Calculated properties

r2SCAN meta-GGA predicts that tetragonal BaSr2Mn4Hg2As4 (space group I4/mmm) has a K_0 of 45 GPa.

r²SCAN+U+rVV10 gives triclinic CdMn2UO6 (space group P1) a K_0 of 92 GPa.